Simulation summary

formula; system; theory; remark; thermodynamic energy threshold E_thr at 0 K [eV]
dissociative ionization of gaseous AsH(NH2) to AsH⁺ + NH2 + 2e⁻ by electron impact; -; r2SCAN-D4//ωB97X-D3(BJ); not checked against measurements; 12.45
gas-phase ion-pair formation e⁻ + Mo(NtBu)2Br → Mo(NtBu)2⁺ + Br⁻ + e⁻; -; ωB97M-V//ωB97X-D3(BJ); not checked against measurements; 7.10
gas-phase dissociative ionization e⁻ + iPrNH2 → CH3CHNH2 + CH3⁺ + 2 e⁻; parent molecule: isopropylamine; B2GP-PLYP-D3(BJ)//ωB97X-D3(BJ); this method's mean absolute error is over its lab check's limit; 13.15
gas-phase reaction e + LaCl3(NH3) → NH3⁺ + LaCl3 + 2e; -; B2GP-PLYP-D3(BJ)//ωB97X-D3(BJ); not checked against measurements; 11.34
gas-phase dissociative ionization e⁻ + SMe → H2CS⁺ + H + 2 e⁻; parent molecule: methanethiyl radical; PBE0-D3(BJ)//ωB97X-D3(BJ); not checked against measurements; 11.52
dissociation of an isolated CrCl3 molecule into CrCl2 and Cl⁻ upon capture of a free electron; -; ωB97M-V//ωB97X-D3(BJ); not checked against measurements; -0.76
gas-phase dissociative ionization e⁻ + Zr(MeCp)2(OMe) → Zr(MeCp)2⁺ + OCH3 + 2 e⁻; -; r2SCAN-D4//ωB97X-D3(BJ); not checked against measurements; 9.73
gas-phase dissociative electron attachment e⁻ + SiH2(vinyl) → SiH(vinyl) + H⁻; -; PBE0-D3(BJ)//ωB97X-D3(BJ); not checked against measurements; 2.33
electron-induced heterolytic cleavage GaH2F → GaHF⁺ + H⁻ in the gas phase; -; ωB97M-V//ωB97X-D3(BJ); not checked against measurements; 10.46
dissociative ionization of gaseous Ni(CO)4 to Ni(CO)3⁺ + CO + 2e⁻ by electron impact; -; B2GP-PLYP-D3(BJ)//ωB97X-D3(BJ); "not checked against measurements; the double hybrid and the other functionals disagree"; 11.23
the gas-phase dissociative electron attachment e⁻ + SiF(OH) → Si(OH)⁻ + F; -; r2SCAN-D4//ωB97X-D3(BJ); not checked against measurements; 5.84
the gas-phase ion-pair formation e⁻ + c-C5HF7 → C5HF6⁺ (SMILES F[C]1C(F)=CC(F)(F)C1(F)F) + F⁻ + e⁻; parent molecule: 1,3,3,4,4,5,5-heptafluorocyclopentene; r2SCAN-D4//ωB97X-D3(BJ); not checked against measurements; 9.90
I-loss channel forming OsI⁻ in DEA to gaseous OsI2; -; r2SCAN-D4//ωB97X-D3(BJ); "not checked against measurements; includes a large, rough spin-orbit shift"; 1.11
gas-phase dissociative electron attachment e⁻ + AlMe2(OiPr) → AlMe2 + OiPr⁻; -; B2GP-PLYP-D3(BJ)//ωB97X-D3(BJ); not checked against measurements; 3.33
dissociative ionization of gaseous CdBr2 into CdBr + Br⁺ + 2 e⁻ by electron impact; -; PBE0-D3(BJ)//ωB97X-D3(BJ); not checked against measurements; 15.14
electron-induced heterolytic cleavage IrOI → IrO⁺ + I⁻ in the gas phase; -; CCSD(T)//ωB97X-D3(BJ); "not checked against measurements; some of this molecule's thresholds have a large triples correction; a ground state's spin is unsure"; 9.31